Formula, Space group, Theory, Result
cubic Ba2EuCmO6, Fm-3m, DFT-r2SCAN, fully spin-polarised energy range at the top of the valence band 1.16 eV; onset of opposite-spin states above the bottom of the conduction band 2.46 eV
Ag2HgSnSe3S, Cm, r²SCAN+rVV10, electron m* (∥ b) 0.063 m_0; electron effective mass at 9° from the normal to the bc plane 0.072 m_0; electron effective mass me* at 9° from c 0.12 m_0